First-principles data

* cubic intermetallic RuAl in Pm-3m, solute Cu atoms, chemical potentials bounded by the elemental phases or spontaneous vacancy formation, competing compounds not considered: PBEsol on r2SCAN geometries (remark: the same calculation in r2SCAN missed its lab check; this route is in doubt) Q (V_Ru mechanism, equilibrium, Ru-rich, from the most stable site) 4.07 eV, Q (V_Al mechanism, equilibrium, Ru-rich, from the most stable site) 6.42 eV, Q (V_Ru mechanism, equilibrium, Al-rich, from the most stable site) 2.82 eV, Q (V_Al mechanism, equilibrium, Al-rich, from the most stable site) 10.17 eV